Calculated properties

| formula | space group | case | method | remark | result |
|---|---|---|---|---|---|
| amorphous Al2O3 surface at a coverage of 7.2 F atoms per nm² | - | surface O atom (bonded to 2 Al; 2.3 Å below the adsorbate-free surface's top heavy atom) beside reacted InMe3 (split into C2H6In (on F) and CH3 (on Al)), coverage 0.90 × 10¹⁴ cm⁻² | r2SCAN on r2SCAN+rVV10 geometries | one small patch, and a learned potential made the glass; the surface is metastable, as it has a lower form; other products may be lower | ground-state q_Bader(O) -1.62 e; Bader charge of O with the core hole (hole charge included) -0.89 e |
| α-quartz SiO2 | P3221 | tin-hydrogen pair (Sn_Si–H_i), charge -1, atom: O with 1 Si at 1.58 Å and 1 Sn at 2.08 Å, 1.7 Å from the defect | r2SCAN | - | O Bader charge q (ground state) -1.49 e; change in O Bader charge relative to the perfect crystal 0.13 e |
| monoclinic ZrO2 | - | interstitial zirconium, defect charge of +4 | r2SCAN | - | O Bader charge averaged over 2 atoms located 4.0 Å from the center of the defect -1.29 e; Bader charge on a single O atom at 4.4 Å from the defect centre -1.32 e |
| hydroxylated m-HfO2(-111) slab with 2.3 singly coordinated and 2.3 bridge-bonded OH groups per nm² of surface | - | surface O atom (bonded to 2 H and Hf; donating an H bond to O; 0.4 Å above the adsorbate-free surface's top heavy atom) beside reacted HCOOH (split into CHO2 (on Hf) and H (on O)), coverage 0.76 × 10¹⁴ cm⁻² | r2SCAN on r2SCAN+rVV10 geometries | other products may be lower | ground-state q_Bader(O) -1.33 e; Bader charge of O with the core hole (hole charge included) -0.88 e |
| InGaZnO4 | P2/m | zinc-site magnesium, Ga and Zn ordered in rows, charge 0, atom: O with 2 Ga at 1.87 to 2.16 Å, 1 Mg at 1.97 Å and 1 Zn at 1.98 Å, 2.0 Å from the defect | r2SCAN | - | O Bader charge q (ground state) -1.38 e; change in O Bader charge relative to the perfect crystal -0.08 e |
| Cl-terminated Si(100)-(2×1) (one Cl per dimer atom) | - | O atom (in CH2O2; bonded to C, and to Si of the surface) of reacted HCOOH (inserted into a surface Si-Si bond), coverage 0.85 × 10¹⁴ cm⁻² | r2SCAN on r2SCAN+rVV10 geometries | other products may be lower | ground-state q_Bader(O) -1.39 e; Bader charge of O with the core hole (hole charge included) -0.82 e; adsorbate's uptake of Bader electrons in response to core ionisation (overstates the charge transfer) 0.34 |